Computed values

[r2SCAN+rVV10] amorphous SiO2 with 4.1 OH per nm², carrying the product of O-H* + Ru(dmpd)2 → O-Ru(dmpd)* + Hdmpd, H2 adsorbed, slab cell with a surface area of 1.45 nm² (remark: one patch of a glass that a learned potential made; the precursor's own reaction is doubtful; the slab has a lower form): difference in cell dipole moment, after minus before adsorption (positive if its positive end points outward) = 0.02 e Å, adsorption-energy ZPE correction = 0.17 eV, entropy of adsorption in the harmonic approximation at 250 °C and 1 bar = -124 J/(mol K)
[transition-state theory on HSE06-D3(BJ)//r2SCAN+rVV10 with a CCSD(T) cluster correction] otherwise H-terminated Si(001)-(2×1), reaction SiH2Cl2(g) → SiHCl2* + H* (dissociative adsorption) at the two atoms of one dimer (bare Si and bare Si), lateral cell area of 2.36 nm² (remark: r2SCAN+rVV10 missed its lab check on barriers): common logarithm of the barrier-crossing frequency per free site, in s⁻¹, from the gas at 1 Torr and 400 °C = 1.5, common logarithm of the barrier-crossing frequency per free site, in s⁻¹, from the gas at 1 Torr and 600 °C = 1.5, common logarithm of the barrier-crossing frequency per free site, in s⁻¹, from the gas at 1 Torr and 800 °C = 1.5, common logarithm of the barrier-crossing frequency per free site, in s⁻¹, from the gas at 1 Torr and 1000 °C = 1.6, log10 of the rate constant in s⁻¹ from the adsorbed state at 400 °C = 10.6, log10 of the rate constant in s⁻¹ from the adsorbed state at 600 °C = 11.0
[r²SCAN] amorphous indium gallium zinc oxide with an atomic ratio of In:Ga:Zn = 3:1:2, O atom (bonded to 3 In and 1 Zn; 3.58 Å from the defect) at interstitial H (charge -1; as H on metal; nearest metals Zn at 1.7 Å, In at 1.9 Å, In at 2.8 Å, Zn at 3.0 Å and Zn at 3.2 Å) (remark: such values missed their lab check; a learned potential made the glass; usually not the lowest form at this charge; includes a lasting rearrangement of the glass): ¹⁷O C_Q = 1.34 MHz, electric field gradient asymmetry parameter = 0.65
[CCSD(T)//ωB97X-D3(BJ)] BBr3⁻ formation through loss of neutral CO in DEA to gaseous BBr3(CO) (remark: not checked against measurements): thermochemical threshold at 0 K = -0.92 eV
[HSE06 on r2SCAN geometries] amorphous indium gallium zinc oxide with an atomic ratio of In:Ga:Zn = 5:1:3, H atom (neighbours In at 1.94 Å (which has 4 O), In at 2.06 Å (5 O); nearest O at 2.78 and 2.83 Å) at an O vacancy holding two H (charge 0; as two H on metals; the missing O was bonded to 2 In and 1 Zn; nearest metals In at 2.1 Å, In at 2.1 Å, Zn at 2.2 Å, In at 3.2 Å and Zn at 3.2 Å) (remark: such values missed their lab check, which had only other elements; a learned potential made the glass): ²H quadrupole coupling constant C_Q = 0.045 MHz, electric field gradient asymmetry parameter = 0.33
[scalar-relativistic r2SCAN] isolated neutral O–Te diatomic system, for the lowest-energy unrestricted determinant found: total spin squared ⟨S²⟩ at an interatomic distance of 0.2 Å = 0.00, total spin squared ⟨S²⟩ at an interatomic distance of 0.25 Å = 0.00, total spin squared ⟨S²⟩ at an interatomic distance of 0.3 Å = 0.00, total spin squared ⟨S²⟩ at an interatomic distance of 0.35 Å = 0.00, total spin squared ⟨S²⟩ at an interatomic distance of 0.4 Å = 0.00, total spin squared ⟨S²⟩ at an interatomic distance of 0.45 Å = 2.01
[LDA] Mg-doped rutile TiO2 with 1 Mg replacing Ti and 1 O vacancy per 8 formula units, lowest-energy config. found, fully strained (101) epi film on SnO2, SG P1 (remark: not checked against measurements; for one orientation of the dopants): total-energy difference (strained minus stress-free cell) = 95.0 meV per formula unit, average biaxial stress (+ tensile, − compressive) = 10.1 GPa, in-plane film strain due to the basal lattice mismatch (positive if tensile) = 3.50 %, in-plane strain ε_∥ applied via c (> 0 for tension) = 8.13 %
[LDA] wurtzite AlN with Gd on 16.7% of the cation sites, (0001) film at +1% biaxial strain, one quasi-random Al40Gd8N48 cell, uniform polarization reversal through the layered hexagonal structure (remark: the same calculation in r2SCAN+rVV10 missed its lab check; real films switch at far lower fields): forward intrinsic coercive field (maximum-slope estimate from the switching path) = 29.1 MV/cm, intrinsic coercive field for backward switching, from the steepest slope of the energy path = 28.6 MV/cm
[r²SCAN] polar orthorhombic HfO2 in Pca21, no. 29, Mg interstitial (Mg_i) (remark: a lower state may be missing): N_unpaired (q = +2) = 0.0, N_unpaired (q = +1) = 1, N_unpaired (q = 0) = 0.0
[r2SCAN + Boltzmann transport with a constant mean free path] InNb2C MAX phase, structure optimized with r2SCAN (remark: not checked against measurements): transverse Lorentz-force magnetoresistance Δρ/ρ (mean over three axes, B × MFP = 100 T nm) = 1.1 %, transverse Lorentz-force magnetoresistance Δρ/ρ (mean over three axes, B × MFP = 1000 T nm) = 28 %, orbital LMR at B × MFP = 100 T nm (mean of three axes) = 0.54 %, orbital LMR at B × MFP = 1000 T nm (mean of three axes) = 13 %
[r2SCAN+rVV10] molybdenite (MoS2) in P63/mmc, no. 194, Cl interstitial (Cl_i): Bader charge of the Cl atom in charge state +1 = -0.18 e, Bader charge of the Cl atom in charge state -1 = -0.45 e
[rev-vdW-DF2] HNMe2 adsorbed on bare θ-TaN(0001), ending in Ta, non-dissociative adsorption, θ = 1.12 nm⁻² (remark: the same calculation in r2SCAN+rVV10 missed its lab check; the surface is metastable, as it has a lower form): E_ads (negative for stable adsorption) = -1.36 eV
[rev-vdW-DF2] the reaction HCOO* → CO2* + H* on Cu(111) (remark: not checked against measurements): ΔE_rxn (species adsorbed separately) = 0.26 eV
[ωB97X-D3(BJ)] gaseous BCl2(AsH3)⁺, singlet, cation of: (arsine)dichloroboron: charge on the B atom from Hirshfeld population analysis (HPA) = 0.16 e, partial charge per Cl atom (Hirshfeld) = 0.07 e, Hirshfeld charge on the arsine ligand = 0.69 e
[r²SCAN] P in fcc Rh (at the Σ3 (111)[1-10] coherent twin STGB), on Rh sites, solute coverage 1.33 atoms/nm²: min. P-Rh interatomic distance, d_min = 2.49 Å, net Bader charge of the P solute atom = -0.09 e, extra boundary-normal displacement of the grains compared with the clean boundary (positive = expansion) = -0.01 Å
[optB88-vdW//r2SCAN+rVV10] clean Pt(111), reaction [C4H9S]* + Hf(NMe2)4 → NMe2* + [C4H9S]Hf(NMe2)3 (Hf(NMe2)4 = tetrakis(dimethylamido)hafnium) at a full inhibitor layer of butanethiol (bound by BuSH → C4H9S* + ½ H2; 5.4 per nm²), slab cell with a surface area of 1.67 nm² (remark: not checked against measurements; a surface atom is drawn up, over an unknown barrier; an inhibitor lifts off the surface, over an unknown barrier; from a constrained structure, not a true saddle): E_TS relative to the separated reactants = 2.63 eV, activation energy from the adsorbed state = 3.44 eV
[transition-state theory on ωB97M-V//r2SCAN+rVV10] β-phase Si3N4(0001) with surface group densities of 6.0 nm⁻² (NH2) and 6.0 nm⁻² (NH), reaction N-H* + Si2H6 → N-SiH3* + SiH4 (first ligand exchange), lateral cell area of 1.50 nm² (remark: r2SCAN+rVV10 missed its lab check on barriers): log10 of the rate constant in s⁻¹ from the adsorbed state at 300 °C = 0.4, log10 of the rate constant in s⁻¹ from the adsorbed state at 400 °C = 2.2
[PBE0-D3(BJ)] gaseous SiF3N(CH3)2: shortest C-H interatomic distance = 1.090 Å, r_max(C–H) = 1.10 Å, r(C–N) = 1.45 Å, r(Si–N) = 1.67 Å, r(Si–F) = 1.58 Å
[r2SCAN+rVV10] amorphous hydrogenated carbon (a-C:H) containing 36 at.% hydrogen (C96H54 model), one H2 molecule, at the diffusion bottleneck of one model cell, within a ring of 26 carbon atoms, centred 1.43 Å from the nearest atom of the undistorted glass, with a closest contact of 1.68 Å between H and H (remark: this method missed its lab check on average over such films; the glass is a bond-switching model): gas permeation barrier, taken as the maximum insertion energy along the easiest path through the glass with respect to the free gas = 0.77 eV, activation energy for diffusion, from the most stable site to the top of the easiest path through the glass = 0.90 eV, ZPE correction to the permeation barrier = 0.14 eV
[HSE06-D3(BJ)//r2SCAN+rVV10] otherwise clean Si(001)-(2×1) with one P substituent in the nearest equivalent top site unbonded to the site, reaction GeH3* → GeH2* + H* (decomposition of an adsorbed fragment; the group's H moves to a surface Si atom that is three or more bonds from its site, and its Ge atom bonds to a surface P atom that is two bonds from its site) at the two atoms of one dimer (Si-GeH3 and Si-H), lateral cell area of 2.36 nm² (remark: not checked against measurements; a bare dimer is flat rather than buckled in some state; its electronic state is in doubt): ΔE_rxn = -0.21 eV, reaction energy to the product, at the best site found = -0.97 eV
[rev-vdW-DF2] Mo(CO)(NO) adsorbed on Mo(321) (remark: some starts fell apart, so it may be short-lived): minimum Mo-Mo bond length between adsorbate and surface = 2.52 Å, shortest C-Mo distance (adsorbate C, surface Mo) = 2.22 Å, shortest O-Mo distance (adsorbate O, surface Mo) = 1.99 Å, shortest N-Mo distance (adsorbate N, surface Mo) = 2.05 Å, Mo–C bond length in the adsorbate = 2.04 Å, C–O bond length in the adsorbate = 1.34 Å
[r2SCAN+rVV10] initially clean Ru(0001) after adsorption of 5.3 Br atoms per nm², removal of one surface atom as RuBr4(g), A = 0.76 nm² per surface cell (remark: not checked against measurements; an upper bound): energy of removal at the most favourable site found, using surface ligands where any are needed = 11.82 eV
[HSE06 ΔSCF on r2SCAN+rVV10 geometries] amorphous Al2O3 with a surface OH density of 7.2 nm⁻², S atom (in a molecule with no bond to the surface; bonded to H and C) of intact adsorbed PhSH, surface coverage 0.90 nm⁻² (remark: its lab check passed, but had no case like this; one small patch, and a learned potential made the glass; the surface is metastable, as it has a lower form): sulfur 2p3/2 ionisation energy referred to the adsorbate-free surface's vacuum level after calibration against a single measured line = 169.58 eV
[r2SCAN on HSE06 geometries] monoclinic ZrO2 in P21/c, interstitial Zr, charge -1, spin 1/2, about C1 symmetry, nucleus: Zr with 6 O at 2.13 to 2.48 Å and 2 Zr at 2.63 to 2.67 Å, part of the defect, 2.67 Å from the atom with the most spin (remark: hardly checked against measurements for such a metal; the orbital term is left out, and may be large; the isotropic part lacks core polarization; in a test radical the isotropic part was over 25% off the all-electron value): axial hyperfine parameter b of ⁹¹Zr (defined by A∥ = a + 2b) = -25.6 MHz
[HSE06] near-interface H interstitial in the m-HfO2(001)/a-SiO2 stack, distance to interface 2 = 3.4 Å, in a-SiO2, CN(O) = 1 at q = +1, CN(Si) = 1 at q = -1 (remark: one site in one model; its depth differs with its charge; this method missed its lab check): (+1/-1) charge transition level above the VBM of monoclinic HfO2 = 4.08 eV, (+1/-1) defect level below E_C of monoclinic HfO2 = 1.60 eV, +1/-1 CTL referenced to the VBM of amorphous SiO2 = 4.69 eV, (+1/-1) charge transition level below the CBM of amorphous SiO2 = 2.78 eV
[LAK on r2SCAN geometries] InGaZnO4 in a low-density amorphous state at 5.53 g/cm³, In atom (bonded to 5 O; 3.79 Å from the defect) at interstitial H (charge -1; as a hydroxyl; nearest metals Zn at 2.4 Å, In at 2.5 Å, In at 2.5 Å, In at 2.6 Å and Ga at 2.9 Å) (remark: such values missed their lab check, which had only other elements; a learned potential made the glass; it may ionize in a larger cell; metals trap two of the electrons, and in HSE06 such forms are almost never as stable as charge +1): ¹¹⁵In NQCC (C_Q) = 159 MHz
[HSE06] zircon (ZrSiO4), Si-site vacancy (V_Si), charge -1, spin 1/2, about C1 symmetry, nucleus: Zr with 8 O at 1.98 to 2.39 Å, 3.21 Å from the atom with the most spin (remark: the state is in doubt): ⁹¹Zr nuclear quadrupole coupling constant (NQCC) = 28.4 MHz, asymmetry parameter η = 0.89, spin-up minus spin-down electron count in the atom's Voronoi cell = -0.002 electrons, s-orbital spin population in the atom's PAW sphere = -0.001 electrons, d-orbital spin population in the atom's PAW sphere = -0.002 electrons
[rev-vdW-DF2] CCHCH2CCCH2CH2CO(ads) → CCHCHCCCH2CH2CO(ads) + H(ads) on the Ir(211) surface (remark: not checked against measurements): ΔE_rxn (species adsorbed separately) = -0.54 eV
[LC-ωPBE-D3(BJ)/SMD//B3LYP-D4] reaction in water in which the HO2⁻ anion oxidizes the Si–H bond of Si(OH)2F-H, 3 additional explicit water molecules, 1 M etchant, stepwise oxidation (remark: this method missed its lab check): Gibbs free energy of the reactant complex relative to the separated reactants at 25 °C = -23.1 kJ/mol, relative Gibbs energy of TS1 (Si-O formation, 25 °C, separated reactants taken as zero) = 15.5 kJ/mol, ΔG(separated reactants → intermediate adduct) at 25 °C = -21.1 kJ/mol, Gibbs energy at 25 °C of the 2nd TS (forming bond H–O, breaking bonds Si–H and O–O) minus that of the separated reactants = 66.2 kJ/mol, Gibbs free energy change from the separated reactants to the product complex at 25 °C = -464.3 kJ/mol
[rev-vdW-DF2] surface reaction MoO(NH)(ads) → MoO(ads) + NH(ads) on Mo/N-terminated β-Mo2N(001) (remark: this method puts whole depositions too far uphill): ΔE_rxn (species adsorbed separately) = 0.89 eV
[HSE06 ΔSCF on r2SCAN geometries] amorphous Ga-Zn-O with Ga:Zn = 5:1, O atom (neighbours Ga at 1.80 Å (which has 4 O), Ga at 1.82 Å (5 O), Ga at 2.26 Å (5 O); 2.73 Å from the defect) at interstitial H (charge -1; as H on metal; nearest metals Ga at 1.7 Å, Ga at 2.0 Å, Ga at 2.2 Å, Ga at 2.7 Å and Ga at 2.9 Å) (remark: not checked against measurements; a learned potential made the glass; usually not the lowest form at this charge; without the cell's charged background, about 0.2 eV higher per unit of positive charge): O 1s core-level binding energy shift relative to the O average in the defect-free film = -0.55 eV
[scalar-relativistic LDA] isolated neutral Cr–Sn diatomic system, energies in the center-of-mass system, classical scattering by the repulsive branch of the lowest state identified (remark: not checked against measurements): elastic momentum-transfer cross section Q_m at 100 eV = 4.47 Å², elastic momentum-transfer cross section Q_m at 300 eV = 2.73 Å², elastic momentum-transfer cross section Q_m at 1000 eV = 1.43 Å², elastic momentum-transfer cross section Q_m at 3000 eV = 0.756 Å²